Computed values

According to HSE, monoclinic InLi2Na3O4 (No. 5) has a ΔEf of -1.43 eV atom⁻¹.

According to SCAN+rVV10, trigonal Ba2SH2 (No. 164) has a directionally averaged hole effective mass (harmonic mean) of 0.717 m0.

According to HSE, orthorhombic RhMoNb6 (No. 65) has a volume per atom of 16.8 A^3/atom.

At the HSE level, monoclinic ordered In0.2Al0.4Ga0.4P0.2As0.8 (No. 8) shows a calculated band gap Eg of 1.81 eV.

At the PET-OMAD-S (machine-learned potential) level, monoclinic GaIn2Cu3Te6 (No. 8) shows a Hill-averaged shear modulus GH of 18.13 GPa, an E_VRH of 48.31 GPa, a maximum zone-centre phonon frequency ω_max of the modelled cell of 221.2 cm-1, a formation energy referenced to the R3m phases of CuGaTe2 and CuInTe2 of -0.703 meV per atom, a Poisson's ratio (Hill) of 0.332 and a longitudinal acoustic velocity (polycrystalline average) of 3.453 km/s.

According to GGA-PBEsol, tetragonal CuBaGe3 (No. 107) has a bulk modulus B0 of 70 GPa.

At the PET-OMat-S (machine-learned potential) level, rhombohedral ordered In0.5Al0.5P0.75As0.25 (No. 160) shows a volume per atom of 24.2 A^3/atom.

According to WC, tetragonal MnBaPF (No. 129) has a total magnetic moment per atom of 0.36 μB per atom.